DFT results

[r2SCAN+rVV10 shifted to the HSE06 gap] Fr2NaPuCl6 (space group Fm-3m, #225): E_onset (direct absorption, α = 10/μm) = 6.16 eV, α_direct at λ = 589 nm = 0.00 per μm, ideal solar cell efficiency for a 0.5 μm thick absorber with direct absorption only = 0.0 %
[r2SCAN+rVV10] NiCoMnS3 (space group P21/m, #11): S 3p electron count per atom (filled states) = 4.6, occupied S 3p band center relative to the Fermi level = -4.20 eV
[r²SCAN] Na2HfTe3O12 (space group R-3m, #166): hole effective mass in the ab plane = 5.3 m_0, c-axis hole mass mh,c = 1.6 m_0
[r²SCAN] Mn3Fe5 (space group Pmm2, #25): theoretical band gap = 0.00 eV
[r²SCAN] Sr2Pt5B4 (space group C2/m): absorptive part of the interband relative permittivity at 3 eV = 11, absorptive part of the interband relative permittivity at 5 eV = 5.6
[r²SCAN] RaBiO3 (space group C2/m, #12): bandgap (r2SCAN, SOC not included) = 0.10 eV
[r²SCAN] TiIn2 (space group P4/mmm): L* = 75, CIE 1976 a* coordinate = -2, CIELAB b* = -1, metric chroma C*ab = 2
[r2SCAN+rVV10] V2Se9 (space group C2/c, #15): hole effective mass at 5° from [101] = 2.7 m_0, hole effective mass at 20° from [10−1] = 10 m_0, hole effective mass along b = 17 m_0
[r²SCAN] Ti2Cd (space group I4/mmm, #139): electronic density of states at the Fermi level N(EF) = 0.56 per eV per atom
[r²SCAN] Co3InSn5 (space group P6/mmm, #191): L* = 85, CIE 1976 a* coordinate = 0.00, CIELAB b* = 4, metric chroma C*ab = 4
[r2SCAN+U] Mn8PoO16 (space group P-1, #2): average Bader charge of Mn = 1.97 e, average Bader charge of Po = 1.55 e, average Bader charge of O = -1.08 e
[r2SCAN+rVV10] LaSnSb2 (space group P4/mmm): plasma frequency = 6.79 eV, Fermi velocity vF (rms) = 9.11 ×10⁵ m/s, resistivity–mean free path product (ρλ) = 10.4 ×10⁻¹⁶ Ω m², lowest plasma frequency ωp = 5.92 eV, ħω_p (max) = 7.19 eV, electrical resistivity times electron mean free path (ρ·λ) for transport along the best axis = 9.42 ×10⁻¹⁶ Ω m²
[r²SCAN] CsPuSF2 (space group Cmcm, #63): average Bader charge of Cs = 0.91 e, average Bader charge of Pu = 2.01 e, average Bader charge of S = -1.30 e, average Bader charge of F = -0.81 e
[r²SCAN] SmPtAs (space group P63/mmc, #194): Bader volume averaged over Sm sites = 17.7 Å³, Bader volume averaged over Pt sites = 23.9 Å³, Bader volume averaged over As sites = 21.3 Å³
[r²SCAN] Ca2Rh2O7 (space group Fd-3m): compression modulus = 162 GPa
[r2SCAN+U shifted to the HSE06 gap] Sr3CaMnTi3O12 (space group Pma2): n(0) = 2.28, high-frequency dielectric constant ε∞ = 5.20, refractive index at a wavelength of 589 nm = 2.40, long-wavelength birefringence = 0.033, optical birefringence at 589 nm = 0.068, E_onset (direct absorption, α = 1/μm) = 2.81 eV